DFT results

Task: estimate the DFT-PBEsol result for BaCaBeSb2 (space group Cmc2_1) ((100) biaxial strain, ε = -1.6%).
Answer: lowest zone-center optical phonon frequency (negative if imaginary) 54.18 cm^-1

Task: estimate the DFT-PBEsol result for ordered Sn0.75Ge0.25S2 (space group P1).
Answer: directional harmonic mean hole mass ⟨1/m_h*⟩⁻¹ 0.705 m_0, Hill shear modulus 9.76 GPa, Hill Young's modulus E_H 24.02 GPa, highest Γ-point phonon frequency of the simulation cell 393.9 cm^-1, mixing energy relative to SnS2 and GeS2 in the Pna21 structure -1.351 meV atom⁻¹ and Poisson's ratio (Voigt–Reuss–Hill average) 0.231

Task: estimate the HISS result for Ta8Pd (space group I4/mmm).
Answer: computed energy band gap 0.00 eV

Q: What does DFT-HSE06 give for Sc6AlGaN2 (space group Fm-3m)?
A: The polycrystalline longitudinal elastic wave velocity v_l is 7.995 km s⁻¹, the polycrystalline shear wave velocity is 5.001 km s⁻¹ and the Debye temperature (elastic) is 640.0 K.

Q: What does LDA+SOC give for TiNbSe4 (space group P-3m1)?
A: The computed energy band gap is 0.00 eV.

Task: estimate the r²SCAN+D3(BJ) result for Br3F (space group Cmc2_1) (under 4 GPa pressure).
Answer: cell volume per atom 22.8 Å³ per atom

Q: What does PET-OMat-S (machine-learned potential) give for AgTaSe3 (space group Cmcm)?
A: The Hill shear modulus is 27.12 GPa, the Hill Young's modulus E_H is 71.61 GPa, the Poisson's ratio (Voigt–Reuss–Hill average) is 0.320, the polycrystalline longitudinal elastic wave velocity v_l is 3.572 km s⁻¹, the polycrystalline shear wave velocity is 1.837 km s⁻¹ and the Debye temperature (elastic) is 219.5 K.

Task: estimate the TASK result for Ag2PbSiS2Se2 (space group Fmm2).
Answer: directional harmonic mean hole mass ⟨1/m_h*⟩⁻¹ 0.649 m_0